Computed values

According to TASK, missing O atom near the interface of amorphous HfO₂ with amorphous SiO₂, atomistic model 2 (0.3 Å from interface 1 on the amorphous HfO₂ side) (remark: one site in one model; a lower structure may be missing; the same calculation in HSE06 missed its lab check) has an E(+2/0) − E_V, with E_V of amorphous HfO₂ of 3.33 eV.